Compound; Symmetry; Method; Remark; Energy of mixing from Cd4Hg2S3Te3 and Cd4Hg2S3Se3 in the Cm structure [meV/atom]
Cd4Hg2S3Te2Se; Cm; hybrid DFT (HSE06); doubtful: it includes the strain energy of another functional's geometry; 8.845